formula  space group  case  method  remark  result
AgYBaSe₃  No. 63  -  GGA-PBEsol  without LO-TO splitting  top zone-centre optical mode 193 cm-1
WSi  No. 129  -1% [100] uniaxial strain  DFT-LDA  without LO-TO splitting  top zone-centre optical mode 390 cm-1
H₃SBr  No. 160  under uniaxial strain of +3% in the [1-100] direction, other dimensions fixed  optB88-vdW  -  computed electronic band gap 4.8 eV
CaGe₂Al₂  No. 129  -  PET-OMat-S (machine-learned potential)  -  heat of formation -0.2 eV per atom